evGW0@r2SCAN gives RbScGaF7 (Amm2) a calculated band gap of 9.59 eV.
HSE06+D3(BJ) gives orthorhombic ScHSSe (#36) (+1% biaxial strain in the (010) plane) a mean electron mass of 0.89 electron masses.